Calculated properties

| formula | symmetry | case | theory | result |
|---|---|---|---|---|
| CdZnS2 | Pmm2 | neutral O interstitial, 24-atom cell | LDA | calculated widest gap near the Fermi level 1.157 eV; calculated gap between filled and empty levels 1.157 eV |
| LaPtAs | P6₃/mmc, no. 194 | neutral platinum on the arsenic site, 36-atom supercell, referenced to the pure elements | PET-OMAD-S (machine-learned potential) | formation energy 1.31 eV |
| (10-10) MnCuGa surface | P6₃/mmc, no. 194 | slab thickness = 10.6 Å | LDA | magnetic moment 1.07 μB per atom |
| LaNiO₆At | P312, no. 149 | neutral fluorine interstitial, 27-atom supercell | r2SCAN | largest shift of a host atom 0.189 Å |